DFT results

OH-terminated amorphous SiO₂ (4.1 OH nm⁻²), reaction O-[C3H9Si]* + ZrCl4 → O-ZrCl3* + [C3H9Si]Cl at a full inhibitor layer of (dimethylamino)trimethylsilane (bound by SiMe3(NMe2) + H* → SiC3H9* + C2H7N; 2.8 per nm²), lateral cell area: 1.45 nm²
functional: r²SCAN+rVV10
remark: one patch of a glass that a learned potential made; the slab has a lower form
q_B(reacting O, TS) from Bader charge analysis: -1.54 e
q_B(reacting Si, TS) from Bader charge analysis: 2.84 e
q_B(reacting Zr, TS) from Bader charge analysis: 2.48 e
q_B(reacting Cl, TS) from Bader charge analysis: -0.67 e